DFT results

Task: estimate the DD-r²SCANH result for YGaF6 (space group Fm-3m) (-1% biaxial strain in the (001) plane).
Answer: calculated VBM–CBM gap 13.18 eV

Task: estimate the HSE result for AlCa3O (space group No. 221) (-1% axial strain in the [110] direction).
Answer: calculated VBM–CBM gap 0.00 eV

Task: estimate the DD-r²SCANH result for ZnCdO2 (space group I-42d) (at 12 GPa).
Answer: calculated VBM–CBM gap 1.94 eV

Task: estimate the M06 result for Au2CdS3SiTe (space group No. 8).
Answer: calculated VBM–CBM gap 1.52 eV

Q: What does HSE give for BaSrF2 (space group R-3m) (on the lattice of BaCaF2)?
A: The calculated VBM–CBM gap is 0.00 eV.

Q: What does r²SCANh give for Al3AsP2 (space group No. 156) (+0.75% axial strain in the [1-100] direction)?
A: The calculated VBM–CBM gap is 2.15 eV.

Task: estimate the HSE result for ordered Si2.5Ge0.5C2 (space group No. 119).
Answer: calculated VBM–CBM gap 0.00 eV

Task: estimate the r²SCAN result for Bi2In2Sn (space group No. 12) ((100) in-plane biaxial strain of +0.5%).
Answer: calculated VBM–CBM gap 0.00 eV